{"formula": "Mg-Ni-Ga compound MgNi2Ga", "sg": "Pm-3m, no. 221", "xc": "DFT (r2SCAN)", "formation energy from the elements [eV/atom]": -0.29}
{"formula": "Co-Pd-Ni compound Co2Pd3Ni2", "sg": "R3m, no. 160", "xc": "DFT (PBEsol)", "formation energy from the elements [eV/atom]": 0.09}